Calculated properties

formula & space group & case & method & remark & result \\
\hline
H-covered GaP(001)-2×2 & - & neutral Bi atom on P's site, one H on each dimer, 1.18 nm² cell & r²SCAN+rVV10 & includes a rearrangement of the surface & mean length of the Bi atom's bonds to the host (in the top atomic layer (a covered site)) 2.70 Å \\
aqueous cleavage of the Si-O bond of Si(OSi(OH)3)F2-OSi(OH)3 (a cluster model of SiO2) by acid hydrolysis with H3O⁺ & - & 3 further explicit waters, etchant at 1 mol/L, an alternative to the lowest path found, associative path & ωB97M-V/SMD//B3LYP-D4 & this method missed its lab check; probably too high, as the hydronium must stay beside the bond & overall free-energy barrier ΔG‡ (25 °C, largest climb from the reactants or any earlier minimum) 78.2 kJ mol⁻¹ \\
a 3-atom Fe cluster on bare β-Si3N4(0001) & - & unreacted with the surface & r²SCAN+rVV10 & this method missed its lab check; an atom lies within the surface; the surface is metastable, as it has a lower form & energy change on going from the flat-lying to the heaped or upright form 1.08 eV \\
a bilayer of boron phosphide on MoSSe (S-Mo-Se from the bottom) in AbA Cb stacking & - & sites lettered from the bottom, anions in capitals, strained to a common lattice & HSE06 on r²SCAN+rVV10 geometries & not checked against measurements & calculated E$_{g}$ 1.16 eV \\
interstitial C near the SiO$_{2}$/4H-SiC interfaces on both polar faces (model 3) & - & 1.9 Å into the 4H-SiC from interface 1, the Si face, (0001), of 4H-SiC against SiO2, bonded to 1 C + 2 Si at charge +2, bonded to 4 Si at charge -2 & HISS & one site in one model; the defect moves or rebonds away from this site; its depth differs with its charge; the same calculation in HSE06 missed its lab check & E$_{t}$ − E$_{v}$ (+1/0), 4H-SiC 1.52 eV; E$_{t}$ − E$_{v}$ (0/-1), 4H-SiC 2.38 eV; E$_{t}$ − E$_{v}$ (-1/-2), 4H-SiC 3.45 eV \\
interstitial W in borosilicate glass at 4 B : 15 Si & - & charge +2, Fermi level at mid-gap, mean over cells' lowest sites & DD-PBE0 on r²SCAN geometries & not checked against measurements; the glass is a bond-switching model & E$_{sol}$ vs. isolated W atom -1.63 eV \\
interstitial H near the interface of Si3N4 on Si(111) & - & 1.3 Å into the amorphous Si3N4 from interface 2, bonded to 1 N at charge +1, bonded to 1 N at charge -1, Fermi level at the VBM of Si, against H2 molecules & r²SCAN & one site in one model; its rebonding leaves an atom further out short of a bond; the H stays a proton, with its electrons on the stack's own atoms; not checked against measurements & E$_{form}$(q = 0) 0.60 eV \\
O diffusion along the Σ7 (321)[-111] symmetric tilt grain boundary in bcc Mo & - & - & GGA-PBEsol & the same calculation in r2SCAN missed its lab check & total activation energy for diffusion along [$\bar{1}$11] 0.48 eV; total activation energy for diffusion along [1$\bar{4}$5] 2.52 eV \\
ZnInGaO$_{4}$ & R3m & substitutional As impurity at the In site (AsIn), ordered model, charge +2, no free-carrier scattering, 1e20 defects/cm³ & HSE06 (partly with r²SCAN force constants) + T-matrix and Boltzmann transport & the same calculation in r2SCAN missed its lab check on dopants that give free carriers; the real, disordered material conducts heat much less well & average phonon-defect scattering rate at 3 THz due to the mass difference only 10 ns⁻¹ \\
F-modified m-ZrO$_{2}$(001) with 7.5 nm⁻² bridge-bonded F, after 2:1 F-for-O substitution of 2.8 O nm⁻² & - & reaction O(surface) + F2(g) → 2 F(surface) + 1/2 O2(g), 1.07 nm² cell & RPBE//r²SCAN+rVV10 & not checked against measurements; a rebuilt layer, which a real surface needn't reach & mean energy change of the reaction on going from zero to this coverage -4.24 eV \\
monoclinic HfO$_{2}$ & P2$_{1}$/c & O monovacancy neighboring a H interstitial defect (V$_\text{O}$–H$_\text{i}$), on the O site with 3 Hf neighbours at a mean 2.08 Å, net spin 1 μB at charge 0 and 0 μB at charge -1, in a metastable form at charge -1 & DD-r²SCAN & one charge is never the lowest (negative U); one vibration describes it poorly; the host also self-traps holes; such values missed their lab check & full width at half maximum of the emission band at 0 K for hole capture at charge -1 0.46 eV \\
Al3Hf & I4/mmm & free-standing 1.41 nm thick (112) film, D022 structure, 6 atomic layers & PBEsol on rescaled r²SCAN geometries & not checked against measurements & formation energy per atom relative to the parent bulk crystal at 0 K 0.256 eV per atom; excess energy per unit nominal surface area at 0 K 1.70 J m⁻² \\